Simulation summary

crystal; space group; case; method; remark; result
orthorhombic Ba4Li3AgP4; Imm2; -; r²SCAN; -; cell volume per atom 25.8 Å³/atom
tetragonal Mn2CoZn; P4mm; (100) in-plane biaxial strain of -0.75%; PET-OMat-S (machine-learned potential); -; cell volume per atom 11.8 Å³/atom
rhombohedral Cu2ZrCl6; R-3; -; r2SCAN+D3(BJ); doubtful; me* 1.95 m₀
rhombohedral VPbO2; R-3m; -; HSE; -; "DOS near EF (about ±0.2 eV) 0.094 states/eV per atom; near-EF spin polarization 22.97 %; largest local spin magnetic moment μ_spin 1.699 μB"
MgNb2Ni3; P4/mmm; -0.8% biaxial strain in the (001) plane; GGA-PBEsol; -; "DOS near EF (about ±0.2 eV) 0.668 states/eV per atom; elastic strain energy 1.171 meV/atom; half-trace of the in-plane stress tensor (compression negative) -1.877 GPa"
SrH2PbO2BrCl; Cm; -; r2SCAN+SOC; -; calculated smallest direct gap 3.490 eV
trigonal SrBaCu2As2; P-3m1; -; PET-OMat-S (machine-learned potential); -; lowest optical phonon frequency at Γ (imaginary shown as negative) 74.06 cm⁻¹
tetragonal KLi2SbS4; I-42m; -; SevenNet-0 (machine-learned potential); without LO-TO splitting; highest phonon wavenumber at q = 0 (without LO–TO splitting) 344 cm⁻¹